DFT results

When Ti$_{6}$GaSb in No. 38 is calculated with DFT-r2SCAN, the crystallographic density D$_{x}$ is 5.82 g/cm^3.